Computed values

crystal, case, method, remark, quadrupole interaction constant C_Q of the ⁷¹Ga nucleus [MHz], quadrupolar asymmetry parameter ηQ
amorphous InGaZnO4, "Ga atom (bonded to 4 O at 1.79 to 1.86 Å), defect-free, quenched sample 8", r2SCAN, such values missed their lab check; a learned potential made the glass, -12.1, 0.38